With HSE, we obtain for Al3H7S (P3m1, no. 156) a computed least direct gap of 4.77 eV and a computed band gap with spin-orbit coupling of 4.73 eV.
With r²SCAN, we obtain for In4Pd2Ho5 (Pbam, no. 55) a bulk modulus of 75 GPa.
Calculations on Ag5Se2F (Cm, no. 8) with r²SCAN yield an energy of formation of -0.35 eV per atom.
With r²SCAN, we obtain for Sc2Zr (C2/m) a states at the Fermi level per eV per atom of its element (Sc 3d) of 0.85 and a states at the Fermi level per eV per atom of its element (Zr 4d) of 0.80.
Calculations on AgNbWO6 (P-31c) with r²SCAN yield an electron density of states mass of 4.3 m_e, an effective density of conduction states at 300 K of 2.2e+20 per cm³, a distance to the next conduction band of 0.00 eV, a hole mass of 1.2 m_e, a hole density of states mass of 2.9 m_e and an effective density of valence states at 300 K of 1.3e+20 per cm³.
With r2SCAN + SOC, we obtain for GaNa4Cl5 (C2/m, no. 12) a valence spin splitting of 0.00 meV, a valence spin splitting coefficient α of 0.00 eV Å, a conduction spin splitting of 0.00 meV and a conduction spin splitting coefficient α of 0.00 eV Å.
Calculations on K2Li2HfS4 (C2/m) with r²SCAN yield an energy of formation of -1.66 eV per atom.
When SnFeCu2S4 (I-42m) is measured, the band gap is 1.3 eV and the optical gap is 1.33 eV (powder, solvothermal spheres 0.4-0.6 um, approximate value). With HSE, we obtain for stannite SnFeCu2S4 a computed least direct gap of 1.52 eV and a computed band gap with spin-orbit coupling of 1.51 eV.